DFT results

HfTiGaSi₂ (space group Cm) / PET-MAD-S 1.6 (machine-learned potential) / excess enthalpy over a mechanical mixture of Immm Hf₂GaSi₂ and Immm Ti₂GaSi₂ 9.193 meV per atom